We ran r2SCAN on CaV2O6 (Pbcn) and found that its net magnetic moment is 0.00 μB/atom.
We ran r2SCAN on ErTaO4 (C2/c) and found that its shear modulus is 81 GPa and its Young's modulus is 209 GPa.
When AgGe4Te5 (I4/mmm) is calculated with r2SCAN+rVV10, the formation energy is -0.03 eV/atom.
When Cu5O2(AsO4)2 (P-1) (element: Cu) is calculated with PBEsol+U+V, the mean U by linear response is 9.21 eV, the mean V to the ligands by linear response is 1.03 eV and the d share of the valence-band top by PBEsol+U+V is 12 %.
When Ca2P2Se6 (P21/c) (temperature: 300, bands: hse06, carriers: electrons, doping: 19) is calculated with AMSET without the carriers' screening of phonons (r2SCAN's bands fitted to HSE06's, with spin-orbit coupling), the Seebeck coefficient with 10¹⁹ electrons per cm³ at 300 K by AMSET is -403 μV/K, the peak power factor with electrons at 300 K by AMSET is 4.2 μW/(cm K²), the peak power factor with electrons at 300 K by AMSET along the best axis is 6.3 μW/(cm K²), the ratio of the best axis's peak power factor with electrons at 300 K by AMSET to the worst axis's at that doping is 2.6 and the peak figure of merit with electrons at 300 K for an assumed lattice is 0.11.
We ran r2SCAN on the (001) SrTa2Os2 surface (I4/mmm) and found that its surface energy is 1.30 J/m2.
When Ga2SiSe (I-42d) is calculated with G0W0 with the Wannier-Mott model (from r2SCAN) (remark: with the binding by the Wannier-Mott model), the calculated optical gap by G0W0 and the Bethe-Salpeter equation is 1.87 eV and the energy of the lowest direct exciton by G0W0 and the Bethe-Salpeter equation is 1.93 eV.
When the (010) CaMnSnO4 surface (Pmc21) is calculated with r2SCAN+U, the ionization energy is 4.55 eV.
When LaPN2 (C2/c) is calculated with r2SCAN, the density is 4.69 g/cm³, the energy above competing phases is 203 meV/atom and the cohesive energy is 5.39 eV/atom.
When SrP2 (P21/c) is calculated with phonons at Γ and the response to a field (r2SCAN), the static permittivity, as AMSET was given it is 15.3 and the polar phonon's effective energy is 22 meV.
When W2Mo3Si3 (Ibam) is calculated with r2SCAN, the volume is 14.2 Å³/atom.
We ran Boltzmann equation in r2SCAN on PtSi3P2 (P1) and found that its share of the lattice thermal conductivity that is tunnelling between modes at 300 K by the Boltzmann equation in r2SCAN is 0.20 %, its ratio of the best direction's lattice thermal conductivity to the worst's at 300 K by the Boltzmann equation in r2SCAN is 1.19, its lattice thermal conductivity in its worst direction at 300 K by the Boltzmann equation in r2SCAN is 25.40 W/(m K), its mean width of the phonons, as a share of their frequency, at 300 K by the Boltzmann equation in r2SCAN is 0.34 % and its mean lattice thermal conductivity in r2SCAN at 300 K is 28.24 W/(m K).
When Al2GeS (I-42d) is calculated with HSE06, the calculated least direct gap is 2.14 eV.
When EuAl2S4 (Cccm) is calculated with HSE06, the calculated band gap is 3.21 eV.
When NaNdBr4 (P-1) (gap: G0W0) is calculated with the Bethe-Salpeter equation (on r2SCAN's bands, from G0W0's gap) (remark: 4f levels left out), the calculated photon energy of the first bright exciton (counted from G0W0's gap) is 5.31 eV.
When Ag2HgSiSe2S2 (C2) is calculated with an independent-particle absorption spectrum (r2SCAN+rVV10, shifted to HSE06's gap), the calculated height of the onset of absorption above the band gap is 0.20 eV, the birefringence at 589 nm is 0.162 and the refractive index at 589 nm is 2.99.
When Y2SeS2 (Immm) is calculated with HSE06+D3, the net magnetic moment is 0.00 μB/atom.
We ran the Bethe-Salpeter equation for an X-ray absorption spectrum (on r2SCAN's bands) on NaAgO (I4/mmm) and found that its cross-section at the first peak of the O K edge by the Bethe-Salpeter equation is 2.20 Mb.
When the (100) Y5HfIr6 surface (Cmmm) is calculated with r2SCAN, the work function is 3.73 eV.
When Sc3IrC4 (C2/m) is calculated with r2SCAN, the bulk modulus is 202 GPa.
When the (211) ZnIn2SnSb4 surface (I-42m) is calculated with r2SCAN, the surface energy is 0.51 J/m2.
When Sn2MoO5 (P21/c) is calculated with r2SCAN+rVV10, the volume is 16.3 Å³/atom.
We ran perturbation theory (r2SCAN) on SrP3 (C2/m) and found that its electronic permittivity, as AMSET was given it is 9.6.
When LiSr3In (Cmcm) is calculated with r2SCAN+rVV10, the calculated band gap is 0.00 eV.
We ran vdW-DF3-opt2 on Ba2Mg (I4/mmm) and found that its density is 3.53 g/cm³, its energy above competing phases is 1 meV/atom and its states at Fermi level is 1.25 per eV per atom.
When Cs2CeO3 (Cmc21) is calculated with r2SCAN, the calculated least direct gap is 2.58 eV.
When DyNi4Si (Cmmm) is calculated with r2SCAN, the volume is 13.2 Å³/atom.
We ran r2SCAN on MnScO3 (P21/c) and found that its density is 4.70 g/cm³, its energy above competing phases is 58 meV/atom and its cohesive energy is 6.09 eV/atom. In experiments on MnScO3 (hexagonal, LuMnO3 type, P63cm), the density is 4.48 g/cm³ (X-ray).
When the (010) wurtzite-derived Zn3MoN4 surface is calculated with r2SCAN, the ionization energy is 5.54 eV.
We ran Meep, on r2SCAN+rVV10 on rhombohedral Bi (R-3m) and found that its wire-grid extinction ratio at 193 nm is 6.8 dB and its wire-grid transmittance at 193 nm is 20 %.
We ran r2SCAN on the (310) surface of Sc4NiRh (I422) and found that its surface energy is 1.40 J/m2.
When ScAg5 (C2/m) is calculated with r2SCAN, the shear modulus is 31 GPa and the Young's modulus is 85 GPa.